First-principles data

RbHIF7 (P-1) by DFT (r2SCAN) -> energy of formation -2.0 eV per atom
C10H24AlN3 (P-1) by r²SCAN+rVV10 -> energy of formation -0.1 eV per atom
ThRe4P2 (Cmmm) by DFT (r2SCAN) -> energy of formation -0.6 eV per atom
PdK3O2 (Pnnm) by DFT (r2SCAN) -> energy of formation -1.0 eV per atom
CoCu2Sr2O2Se2 (I4/mmm) by DFT (r2SCAN) -> energy of formation -1.5 eV per atom
SnPdSe (Pca2_1) by DFT (r2SCAN) -> energy of formation -0.5 eV per atom
Zr4CP2N (P-3m1) by DFT (r2SCAN) -> energy of formation -1.4 eV per atom
AuHf4C2S (P-6m2) by DFT (r2SCAN) -> energy of formation -1.1 eV per atom
LaAsSe (Pnma) by r²SCAN+rVV10 -> energy of formation -1.8 eV per atom
HgMgS2 (Pna2_1) by DFT (r2SCAN) -> energy of formation -0.9 eV per atom
BaMgNiGa2 (P4/mmm) by DFT (r2SCAN) -> energy of formation -0.3 eV per atom
MnK3F6 (P2_1/c) by r²SCAN+U -> energy of formation -3.0 eV per atom
IrBaAs (P2_13) by r²SCAN+rVV10 -> energy of formation -0.9 eV per atom
In2UCl6 (P21/c) by r²SCAN+U -> energy of formation -1.6 eV per atom
GaZr2Ge3 (Amm2) by DFT (r2SCAN) -> energy of formation -0.6 eV per atom
Mg2Sn9O13 (C2/m) by DFT (r2SCAN) -> energy of formation -1.7 eV per atom
Sr6PbO8 (Fm-3m) by DFT (r2SCAN) -> energy of formation -2.6 eV per atom
Au3Cu2 (I4/mmm) by DFT (r2SCAN) -> energy of formation -0.1 eV per atom
Nb3ScMg4N8 (R-3m) by DFT (r2SCAN) -> energy of formation -1.3 eV per atom
C12H16Te2 (P2_1) by r²SCAN+rVV10 -> energy of formation 0.1 eV per atom
Sn6Au3La2 (Cmcm) by DFT (r2SCAN) -> energy of formation -0.6 eV per atom
ZnAu3Sr2Sb4 (P-4m2) by r²SCAN+rVV10 -> energy of formation -0.5 eV per atom
CeNi12B6 (Cmc21) by DFT (r2SCAN) -> energy of formation -0.4 eV per atom
HgAgBrF2 (P2_1/m) by r²SCAN+rVV10 -> energy of formation -1.1 eV per atom